First-principles data

α-Mn<sub>3</sub>O<sub>4</sub>, wavelength: 671 by HSE -> real part of the complex refractive index at 671 nm from HSE06 bands 2.16, double refraction at 671 nm calculated from HSE06 hybrid-functional bands 0.306